{"compound": "tetragonal PdAgZn2(1 1 0) surface", "space_group": "P4/mmm, no. 123", "system": "film 8.0 angstroms in thickness", "method": "GGA-PBEsol", "remark": "doubtful", "electronic DOS in a window of about ±0.2 eV centered on the Fermi energy [states/eV per atom]": 0.336}
{"compound": "monoclinic TiMo8", "space_group": "C2/m, no. 12", "method": "LDA", "electronic DOS in a window of about ±0.2 eV centered on the Fermi energy [states/eV per atom]": 0.578}
{"compound": "hexagonal Cu3Al(0001) surface", "space_group": "P63/mmc, no. 194", "system": "film 8.4 angstroms in thickness", "method": "r²SCAN", "remark": "doubtful", "electronic DOS in a window of about ±0.2 eV centered on the Fermi energy [states/eV per atom]": 0.363}
{"compound": "hexagonal VMo2CrN4(11-20) surface", "space_group": "P-6m2, no. 187", "system": "film 4.1 angstroms in thickness", "method": "HSE06", "remark": "doubtful", "electronic DOS in a window of about ±0.2 eV centered on the Fermi energy [states/eV per atom]": 0.320}
{"compound": "tetragonal NiAgCu5", "space_group": "I4mm, no. 107", "method": "LDA", "electronic DOS in a window of about ±0.2 eV centered on the Fermi energy [states/eV per atom]": 0.422}
{"compound": "MgMnRhPt", "system": "(110) film, thickness ≈ 9 Å, Cd substituted for the outermost Mg", "method": "WC", "electronic DOS in a window of about ±0.2 eV centered on the Fermi energy [states/eV per atom]": 0.707, "spin polarization near the Fermi level [%]": 36.70, "largest local magnetic moment (spin contribution) [μB]": 4.032}
{"compound": "orthorhombic Ru3B(1 1 0) surface", "space_group": "Cmcm, no. 63", "system": "film 10.6 angstroms in thickness", "method": "r²SCAN", "electronic DOS in a window of about ±0.2 eV centered on the Fermi energy [states/eV per atom]": 0.885}
{"compound": "VMnFeGa", "space_group": "F-43m", "system": "(110) surface, 6.0 Å film", "method": "BEEF-vdW", "remark": "doubtful", "electronic DOS in a window of about ±0.2 eV centered on the Fermi energy [states/eV per atom]": 0.847, "spin polarization near the Fermi level [%]": -29.06, "largest local magnetic moment (spin contribution) [μB]": 3.518}
{"compound": "PtSe4", "space_group": "P21/c", "system": "sheet, 1 layer", "method": "rVV10", "electronic DOS in a window of about ±0.2 eV centered on the Fermi energy [states/eV per atom]": 0.450}
{"compound": "tetragonal IrIn5(1 0 0) surface", "space_group": "I4/mcm, no. 140", "system": "film 10.6 angstroms in thickness", "method": "optB88-vdW", "electronic DOS in a window of about ±0.2 eV centered on the Fermi energy [states/eV per atom]": 0.469}
{"compound": "Al2VO5", "space_group": "Cmcm", "system": "(001) surface, 14.3 Å film", "method": "r²SCAN+D3(BJ)-ATM", "electronic DOS in a window of about ±0.2 eV centered on the Fermi energy [states/eV per atom]": 0.089, "spin polarization near the Fermi level [%]": 100, "largest local magnetic moment (spin contribution) [μB]": 0.911}
{"compound": "La2PTe", "space_group": "R3m", "system": "(11-20) surface, 12.7 Å film", "method": "HSE06", "electronic DOS in a window of about ±0.2 eV centered on the Fermi energy [states/eV per atom]": 0.376}
{"compound": "monoclinic Mg2Zn3Al2(1 1 0) surface", "space_group": "C2/m, no. 12", "system": "film 11.1 angstroms in thickness", "method": "OFR2", "electronic DOS in a window of about ±0.2 eV centered on the Fermi energy [states/eV per atom]": 0.352}
{"compound": "tetragonal HfPtPdCu(1 0 0) surface", "space_group": "I-4m2, no. 119", "system": "film 7.9 angstroms in thickness", "method": "SOGGA", "electronic DOS in a window of about ±0.2 eV centered on the Fermi energy [states/eV per atom]": 0.835}
{"compound": "Ta2Mo5", "space_group": "R-3m", "system": "(10-11) surface, 11.4 Å film", "method": "r²SCAN+SOC", "electronic DOS in a window of about ±0.2 eV centered on the Fermi energy [states/eV per atom]": 0.723}
{"compound": "Ti5NbCo4", "space_group": "P4/mmm", "method": "optB88-vdW", "electronic DOS in a window of about ±0.2 eV centered on the Fermi energy [states/eV per atom]": 1.149, "spin polarization near the Fermi level [%]": 2.40, "largest local magnetic moment (spin contribution) [μB]": 0.741}
{"compound": "tetragonal BaMgIn3", "space_group": "I-4m2, no. 119", "method": "vdW-DF-C09", "electronic DOS in a window of about ±0.2 eV centered on the Fermi energy [states/eV per atom]": 0.334}
{"compound": "tetragonal Ta4Co5(1 0 0) surface", "space_group": "I4/mmm, no. 139", "system": "film 4.0 angstroms in thickness", "method": "GGA-PBEsol", "electronic DOS in a window of about ±0.2 eV centered on the Fermi energy [states/eV per atom]": 1.241, "spin polarization near the Fermi level [%]": -49.62, "largest local magnetic moment (spin contribution) [μB]": 1.412}
{"compound": "monoclinic ZrTe3", "space_group": "P21/m, no. 11", "system": "sheet, 2 ML", "method": "HSE06+D3(BJ)", "electronic DOS in a window of about ±0.2 eV centered on the Fermi energy [states/eV per atom]": 0.214}
{"compound": "orthorhombic SrLa5Au6(0 1 0) surface", "space_group": "Cmmm, no. 65", "system": "film 7.9 angstroms in thickness", "method": "r²SCAN", "electronic DOS in a window of about ±0.2 eV centered on the Fermi energy [states/eV per atom]": 0.885}
{"compound": "YPt2Sn", "space_group": "P63/mmc", "system": "(10-10) surface, 11.7 Å film", "method": "GGA-PBEsol", "electronic DOS in a window of about ±0.2 eV centered on the Fermi energy [states/eV per atom]": 0.492}
{"compound": "trigonal RhCo3Ni2", "space_group": "P3m1, no. 156", "method": "vdW-DF-C09", "electronic DOS in a window of about ±0.2 eV centered on the Fermi energy [states/eV per atom]": 1.278, "spin polarization near the Fermi level [%]": -36.65, "largest local magnetic moment (spin contribution) [μB]": 1.612}
{"compound": "Zr3SiO", "space_group": "Cmcm", "system": "(100) surface, 3.5 Å film", "method": "HSE12s", "electronic DOS in a window of about ±0.2 eV centered on the Fermi energy [states/eV per atom]": 0.394}
{"compound": "monoclinic Pt2Pd2Ni5(1 0 0) surface", "space_group": "C2/m, no. 12", "system": "film 20.8 angstroms in thickness", "method": "HISS", "remark": "doubtful: the cells may be in different spin or electronic states, so their differences needn't come from the stated change", "electronic DOS in a window of about ±0.2 eV centered on the Fermi energy [states/eV per atom]": 0.236, "spin polarization near the Fermi level [%]": -16.60, "largest local magnetic moment (spin contribution) [μB]": 1.424}
{"compound": "hexagonal MnNiSn(11-20) surface", "space_group": "P63/mmc, no. 194", "system": "film 8.6 angstroms in thickness", "method": "GGA-PBEsol", "electronic DOS in a window of about ±0.2 eV centered on the Fermi energy [states/eV per atom]": 0.812, "spin polarization near the Fermi level [%]": -33.05, "largest local magnetic moment (spin contribution) [μB]": 3.571}
{"compound": "tetragonal BaCa2Mg(1 1 0) surface", "space_group": "P4mm, no. 99", "system": "film 11.6 angstroms in thickness", "method": "optPBE-vdW", "remark": "doubtful", "electronic DOS in a window of about ±0.2 eV centered on the Fermi energy [states/eV per atom]": 1.401}
{"compound": "monoclinic Nb2MoTe6", "space_group": "C2/m, no. 12", "method": "r²SCAN+D3(BJ)", "remark": "doubtful", "electronic DOS in a window of about ±0.2 eV centered on the Fermi energy [states/eV per atom]": 0.291}
{"compound": "TaMo2Si6", "space_group": "C2/m", "system": "(100) surface, 11.8 Å film", "method": "LDA", "electronic DOS in a window of about ±0.2 eV centered on the Fermi energy [states/eV per atom]": 0.355}
{"compound": "trigonal MgYAu2Zn2(11-20) surface", "space_group": "P-3m1, no. 164", "system": "film 8.9 angstroms in thickness", "method": "HSEsol", "electronic DOS in a window of about ±0.2 eV centered on the Fermi energy [states/eV per atom]": 0.405}
{"compound": "tetragonal Ti2Al3(1 1 0) surface", "space_group": "P4/m, no. 83", "system": "film 17.7 angstroms in thickness", "method": "HSEsol", "electronic DOS in a window of about ±0.2 eV centered on the Fermi energy [states/eV per atom]": 0.527}
{"compound": "hexagonal BaMg3", "space_group": "P63/mmc, no. 194", "method": "LDA", "electronic DOS in a window of about ±0.2 eV centered on the Fermi energy [states/eV per atom]": 0.995}
{"compound": "Hf3N", "space_group": "P6322", "system": "(11-20) surface, 8.3 Å film", "method": "GGA-PBEsol", "electronic DOS in a window of about ±0.2 eV centered on the Fermi energy [states/eV per atom]": 1.094}